TlRbBr2 in R-3m, No. 166
functional: hybrid DFT (HSE06)
computed E_g: 4.17 eV

CuBi2O4Br in C2/m, No. 12
functional: r²SCAN+rVV10
cell volume per atom: 16.4 Å³ per atom

Y2Lu4O9 in C2/m, No. 12
functional: DD-r²SCANH with spin-orbit coupling
minimum direct energy gap less the fundamental gap with the dielectric-dependent hybrid DD-r²SCANH: 0.18 eV

In2PdNi in C2/m, No. 12
functional: DFT (r2SCAN)
net spin moment: 0.00 μ_B/atom

Mn2RuO6 in P42/mnm
functional: DFT (r2SCAN)
cell volume per atom: 9.7 Å³ per atom

beryllium silicate in I-42d, No. 122
functional: DFT (r2SCAN)
net spin moment: 0.00 μ_B/atom

Rh2CoHf3As3 in P3m1, No. 156
functional: hybrid DFT (HSE06)
computed direct gap E_g^dir: 1.31 eV

HfCoN in P4/nmm, No. 129
functional: DFT (r2SCAN)
E_form: -1.26 eV atom⁻¹

strontium hexafluorozirconate in Pmn21, No. 31
functional: DFT (r2SCAN)
cell volume per atom: 13.0 Å³ per atom

SnGe2N4 in Fd-3m
functional: DFT (r2SCAN)
E_form: 0.03 eV atom⁻¹

AlIn2LiF6 in Fm-3m, No. 225
functional: DFT (r2SCAN)
theoretical density: 4.69 g cm⁻³
signed distance to the hull of all other phases (positive above): 90 meV per atom
cohesive energy per atom: 4.38 eV atom⁻¹

K3NbSe4 in Cmc21
functional: DFT (PBE)
cell volume per atom: 34.1 Å³ per atom

Fe2CaSrO6 in Fm-3m, No. 225
functional: r²SCAN+U
maximum local moment m_max: 3.47 μB
saturation magnetic polarisation J_s: 0.84 T
absolute spin polarisation at the Fermi level: 100 %
min(E_non-FM) − E_FM: 98 meV per magnetic atom

manganese dioxide in P2/m, No. 10
functional: r²SCAN+U
theoretical density: 4.72 g cm⁻³
experiment: MnO2 (phase not stated): density = 5026 kg/m³ (298 K)

potassium dichloroargentate in R-3m, No. 166
functional: r²SCAN+rVV10
E_form: -1.45 eV atom⁻¹

ScYSe3 in Cmcm, No. 63
functional: r²SCAN+rVV10
net spin moment: 0.00 μ_B/atom

thallium aluminum molybdate in P-3m1, No. 164
functional: DFT (r2SCAN)
theoretical density: 4.63 g cm⁻³
signed distance to the hull of all other phases (positive above): -13 meV per atom
cohesive energy per atom: 5.56 eV atom⁻¹

LiCAF (LiCAF)
functional: DFT (r2SCAN)
electronic contribution to the dielectric constant from r2SCAN: 1.98

manganese disulfide in Pa-3, No. 205
functional: DFT (PBE)
maximum local moment m_max: 1.05 μB
saturation magnetic polarisation J_s: 0.28 T
absolute spin polarisation at the Fermi level: 86 %
min(E_non-FM) − E_FM: 7 meV per magnetic atom
experiment: MnS2 (pyrite, Pa-3): ordered moment = 5 μB (for Mn)

BaSeF in P21/c, No. 14
functional: hybrid DFT (HSE06)
computed E_g: 2.21 eV

CsLi4Cl5 in F-43m
functional: DFT (PBE)
theoretical density: 2.17 g cm⁻³
signed distance to the hull of all other phases (positive above): 105 meV per atom
cohesive energy per atom: 3.23 eV atom⁻¹

Co3ReZr2 in C2/m, No. 12
functional: DFT (r2SCAN)
E_form: -0.22 eV atom⁻¹

ferric oxide in P-1, No. 2
functional: DFT (r2SCAN)
E_form: -1.61 eV atom⁻¹
experiment: Fe2O3 (α, R-3c): formation enthalpy = -824.2 kJ/mol (298 K)

alpha-sodium hexafluoroaluminate
functional: hybrid DFT (HSE06)
computed direct gap E_g^dir: 9.27 eV

Cs2Xe6S in Fm-3m
functional: DFT (r2SCAN)
theoretical density: 3.18 g cm⁻³
signed distance to the hull of all other phases (positive above): 534 meV per atom
cohesive energy per atom: 0.39 eV atom⁻¹

Ti6SiSb in Pm-3
functional: DFT (r2SCAN)
maximum local moment m_max: 0.64 μB
saturation magnetic polarisation J_s: 0.51 T
absolute spin polarisation at the Fermi level: 17 %
min(E_non-FM) − E_FM: 3 meV per magnetic atom

MnCaGe in P4/nmm, No. 129
functional: DFT (PBE)
E_form: -0.41 eV atom⁻¹

VNbLaBaO6 in Pc, No. 7
functional: DFT (r2SCAN)
maximum local moment m_max: 1.89 μB
saturation magnetic polarisation J_s: 0.00 T
min(E_non-FM) − E_FM: -70 meV per magnetic atom

Ag2KP3 in C2/c, No. 15
functional: r²SCAN+rVV10
net spin moment: 0.00 μ_B/atom

Mo2Nb2Sr3BaO12 in P-4, No. 81
functional: DFT (r2SCAN)
theoretical density: 6.10 g cm⁻³
cohesive energy per atom: 6.19 eV atom⁻¹

CaTi3Bi4 in Fmmm
functional: DFT (r2SCAN)
theoretical density: 8.68 g cm⁻³
signed distance to the hull of all other phases (positive above): -52 meV per atom
cohesive energy per atom: 3.62 eV atom⁻¹
density of states at the Fermi level: 0.34 per eV per atom

Cu3Au-type Rh3Hf, NSP calculation
functional: DFT (r2SCAN)
E_form: -0.78 eV atom⁻¹